Calculated properties

At the r²SCAN level, Sr2Cu4AsP3 (P-4m2) shows an average Sr Bader charge of 1.41 e, an average Cu Bader charge of 0.13 e, an average As Bader charge of -0.48 e and an average P Bader charge of -0.96 e.

According to r2SCAN+U, CaMnAs2O7 (P2_1/c) has an average Ca Bader charge of 1.67 e, an average Mn Bader charge of 1.60 e, an average As Bader charge of 2.85 e and an average O Bader charge of -1.28 e.

According to r2SCAN+rVV10, RbLi2IBr2 (P2_1/m) has an average Rb Bader charge of 0.87 e, an average Li Bader charge of 0.88 e, an average I Bader charge of -0.88 e and an average Br Bader charge of -0.88 e.

According to r²SCAN, Ti8Nb2Rh (C2/m) has an average Ti Bader charge of 0.62 e, an average Nb Bader charge of -1.15 e and an average Rh Bader charge of -2.67 e.